Simulation summary

Task: estimate the r²SCAN+D3(BJ) result for Sr substituting for Ca (14-fold site) in Ca9Sn3O2 in P-3m1 (1 in 18).
Answer: substitution energy 0.28 eV

Q: What does DFT (LDA) give for substitutional Au on the Pt site (Au(Pt)) in NiPt3Se8 in R-3m (on 1 of 12 sublattice sites) (remark: doubtful: it includes the strain energy of another functional's geometry)?
A: The substitution energy is 1.51 eV.

Task: estimate the DFT-HSE06 result for substitutional Li on the Zn site (Li(Zn)) in Rh3Zn in I4/mmm (on 1 of 8 sublattice sites) (remark: doubtful: it includes the strain energy of another functional's geometry).
Answer: substitution energy 0.72 eV

Q: What does SevenNet-l3i5+D3(BJ) (machine-learned potential) give for substitutional Li on the Hg site (Li(Hg)) (site 2 of 3) in CdHg3Te4 in R3m (on 1 of 12 sublattice sites)?
A: The substitution energy is -1.32 eV.

Q: What does DFT-HSE06 give for Pt substituting for As in CdAs2 in I4122 (1 in 16) (remark: doubtful: it includes the strain energy of another functional's geometry)?
A: The substitution energy is 1.53 eV.

Task: estimate the vdW-DF-cx result for substitutional Ca on the Zr site (Ca(Zr)) in CdI2-type zirconium ditelluride (on 1 of 9 sublattice sites) (remark: doubtful: it includes the strain energy of another functional's geometry).
Answer: substitution energy 0.43 eV

Q: What does r²SCAN+SOC give for Cd substituting for Mg (site 2 of 2) in Mg4ScSe5 in I4/mmm (1 in 20) (remark: doubtful: it includes the strain energy of another functional's geometry)?
A: The substitution energy is 1.57 eV.

Q: What does DFT-HSE06 give for substitutional As on the Ge site (As(Ge)) in GeLa4Te3 in Cmmm (on 1 of 4 sublattice sites) (remark: doubtful: it includes the strain energy of another functional's geometry)?
A: The substitution energy is -1.32 eV.

Q: What does mBEEF give for substitutional Sn on the In site (Sn(In)) (site 2 of 2) in Al3GaIn2P6 in Pm (on 1 of 4 sublattice sites) (remark: doubtful: it includes the strain energy of another functional's geometry)?
A: The substitution energy is 1.57 eV.

Q: What does DFT-PBEsol give for substitutional Mg on the Al site (Mg(Al)) (site 4 of 4) in Al4As4In3Sb3 in Cm (on 1 of 12 sublattice sites)?
A: The substitution energy is 0.21 eV.

Q: What does DFT-PBEsol give for substitutional Ga on the Ge site (Ga(Ge)) (site 2 of 4) in CuGe4La2Ni in C2 (on 1 of 16 sublattice sites)?
A: The substitution energy is 0.24 eV.

Task: estimate the DFT-HSE06 result for substitutional Cd on the Zn site (Cd(Zn)) (next to 3 Pt and 5 Zn) in Ca3Pt4Zn7 in P-1 (on 1 of 14 sublattice sites).
Answer: substitution energy 0.28 eV

Task: estimate the MS1 result for substitutional Sn on the Fe site (Sn(Fe)) in Co2FeGa in Fm-3m (on 1 of 8 sublattice sites) (remark: doubtful: it includes the strain energy of another functional's geometry).
Answer: substitution energy 1.36 eV

Q: What does DFT-r2SCAN give for substitutional Hg on the Al site (Hg(Al)) in AlCu2Ni in P4/mmm (on 1 of 8 sublattice sites)?
A: The substitution energy is 1.85 eV.

Task: estimate the r²SCAN+SOC result for substitutional Ca on the Pd site (Ca(Pd)) (site 2 of 2) in D022 InPd3 (on 1 of 24 sublattice sites).
Answer: substitution energy -0.24 eV

Q: What does DFT-HSE06 give for substitutional Pb on the Ag site (Pb(Ag)) in chalcopyrite silver aluminum disulfide (on 1 of 8 sublattice sites) (remark: doubtful: it includes the strain energy of another functional's geometry)?
A: The substitution energy is 2.27 eV.